Calculations on the reaction BuSH → SBu* + H* (by S-H scission, opening one of the surface's Si-Ge bonds; BuSH = butanethiol) on Si0.5Ge0.5(100)-2×1 surface with one hydrogen atom bonded to each end of every dimer (supercell area of 1.22 nm²) with r2SCAN+rVV10 (remark: one random arrangement of the alloy; the saddle covers only part of the step) yield a d_TS(H–Ge) of the bond formed in the reaction of 2.71 Å, a d_TS(S–Si) of the bond formed in the reaction of 2.28 Å, a d_TS(S–H) of the bond cleaved in the reaction of 1.36 Å, a d_TS(Ge–Si) of the bond cleaved in the reaction of 3.68 Å, a lower bound for the imaginary normal-mode frequency of the first-order saddle point of 83 cm⁻¹ and a zero-point energy difference between the transition state and the separated reactants of 0.03 eV.

With r2SCAN+rVV10, we obtain for the reaction SiH2* → SiH* + H* (decomposition of an adsorbed fragment; the group's H moves to a surface Ge atom that is bonded to its site) bridging neighbouring atoms of two dimers in one row (Ge and Ge) on otherwise clean Ge (001)-2×1 surface with −1.5% in-plane lattice strain (surface supercell of 2.48 nm²) a transition-state interatomic distance of the H–Ge bond made in the reaction of 1.67 Å, a TS bond length of the Si–H bond that is cleaved of 2.07 Å and a lower bound on the size of the imaginary frequency along the reaction coordinate at the TS of 547 cm⁻¹.